Calculated properties

According to PBE, orthorhombic Eu2 K1 O5 Ta1 in Immm has a D_calc of 7.09 g/cm3, an energy relative to competing phases of 10 meV per atom and a cohesive energy (E_coh) of 5.91 eV per atom.